compound  case  theory  remark  ΔE_seg(Ti) referenced to the slab centre (favourable if < 0) [eV per Ti]
a free-standing (101) film of 6 cation layers cut from tetragonal (P42/nmc) Hf0.5Zr0.5O2  indexed on a 3.6 × 3.6 × 5.2 Å cell, Hf and Zr in alternate planes, with 2 H2O taken up on each face, doped with 1 Ti for Hf per 45 Å² cell, dopants in the second cation layer at the face with the higher vacuum level before doping  one-shot HSE06 on r2SCAN+rVV10 orbitals and geometries  the same calculation in r2SCAN+rVV10 missed its lab check; the doped film is only metastable with the dopants in the middle  -0.181